First-principles data

crystal	symmetry	case	functional	remark	result
monoclinic Ca4LaO(BO3)3	Cm	self-trapped hole	DFT (r2SCAN)	-	self-trapping energy 0.88 eV; level position above the VBM 2.27 eV; lattice deformation energy 1.39 eV
A-type La2O3	-	Zr_La-V_La pair	PBE0	the host may rearrange around Zr_La–v_La(0); the host may rearrange around v_La(-1)	Eb (Zr_La^• + V_La′ → (Zr_La-V_La)^×, energy cost of separating the pair) 0.94 eV
orthorhombic RbCu2VS4	Ama2	point defect Vac_Cu, under growth conditions most conducive to the defect, on the 4a site at (0, 0, 0.26)	r2SCAN with HSE06 band edges	-	formation energy E_f of the defect with charge 0 for a Fermi level at the top of the valence band 1.20 eV; formation energy E_f of the defect with charge -1 for a Fermi level at the top of the valence band 1.31 eV
orthorhombic BaNdGaO4	P212121	point defect V_Ga, defect formation energy minimized over growth conditions	r2SCAN with HSE06 band edges	further charges may be stable	formation energy E_f of the defect with charge +1 for a Fermi level at the top of the valence band 1.79 eV; formation energy E_f of the defect with charge 0 for a Fermi level at the top of the valence band 3.43 eV; formation energy E_f of the defect with charge -1 for a Fermi level at the top of the valence band 5.07 eV; formation energy E_f of the defect with charge -2 for a Fermi level at the top of the valence band 6.79 eV; formation energy E_f of the defect with charge -3 for a Fermi level at the top of the valence band 8.66 eV
Ir2S3	Pbcn	N on S's site, site 4c at 0 0.55 0.25, in the growth that favours it most	r2SCAN with HSE06 band edges	-	formation energy E_f of the defect with charge +1 for a Fermi level at the top of the valence band 2.96 eV; formation energy E_f of the defect with charge -1 for a Fermi level at the top of the valence band 3.81 eV
monoclinic Cs3AlP2(100) surface	P21/c	outermost layer Cs, subsurface Cs and Cs, from the bulk band edges	r2SCAN+rVV10	-	electron affinity χ 0.45 eV
orthorhombic Mg3SeS2(103) surface	Immm	outermost layer Mg3SeS2, subsurface Mg3SeS2	DFT (r2SCAN)	-	vertical relaxation of surface magnesium (negative towards the centre of the slab) -0.13 Å; vertical relaxation of surface sulfur (negative towards the centre of the slab) 0.02 Å; vertical relaxation of surface selenium (negative towards the centre of the slab) 0.20 Å
orthorhombic Ni3Pt(110) surface	Pmmm	outermost layer Ni3Pt, subsurface Ni3Pt	DFT (r2SCAN)	-	vertical relaxation of surface nickel (negative towards the centre of the slab) -0.06 Å; vertical relaxation of surface platinum (negative towards the centre of the slab) 0.04 Å
ZnIn2SnP4	I-42m	C on P's site, in the growth that favours it most	r2SCAN with HSE06 band edges	-	E_form (EF at midgap) 2.54 eV
rhombohedral ScI3	R-3	point defect V_Sc, defect formation energy minimized over growth conditions	r2SCAN+rVV10 with HSE06 band edges	-	E_form (EF at midgap) 4.03 eV
inverse spinel Zn2SnO4	Imma	point defect Dy_Zn, Wyckoff position 4e at (0, 0.25, 0.64)	hybrid DFT (HSE06)	further charges may be stable; 4f levels left out	(1+/0) defect level above the top of the valence band 2.79 eV; (1+/0) defect level below the bottom of the conduction band 0.03 eV
melilite-type Ba2CoSi2O7(100) surface	-	outermost layer O, subsurface Ba, from the bulk band edges	hybrid DFT (HSE06)	-	electron affinity χ 1.27 eV
zircon-type HfSiO4	-	Si_Hf-Ti_Hf pair	DFT (r2SCAN)	Si_Hf–Ti_Hf(-4) may not be converged	Eb (Si_Hf′′ + Ti_Hf′′ → (Si_Hf-Ti_Hf)′′′′, energy cost of separating the pair) -0.49 eV
Sr3Al2As4	C2/c	interstitial Al, in the growth that favours it most	r2SCAN+rVV10 with HSE06 band edges	-	formation energy E_f of the defect with charge +3 for a Fermi level at the top of the valence band 0.06 eV; formation energy E_f of the defect with charge +2 for a Fermi level at the top of the valence band 0.85 eV; formation energy E_f of the defect with charge +1 for a Fermi level at the top of the valence band 1.77 eV; formation energy E_f of the defect with charge 0 for a Fermi level at the top of the valence band 2.98 eV; formation energy E_f of the defect with charge -2 for a Fermi level at the top of the valence band 5.76 eV; formation energy E_f of the defect with charge -3 for a Fermi level at the top of the valence band 7.68 eV
La0.5Sr0.5Pd2Ge2	I4/mmm	random alloy	DFT (r2SCAN)	-	enthalpy of formation -0.80 eV per atom
diamond cubic Si	Fd-3m	interstitial Na, in the growth that favours it most	r2SCAN with HSE06 band edges	-	E_form (EF at midgap) 1.61 eV